## rhombohedral BaPd2Al [R-3m], neutral barium-site vacancy, 52-atom cell
PBEsol results
density of states within about 0.4 eV of the Fermi level: 0.460 states/eV per atom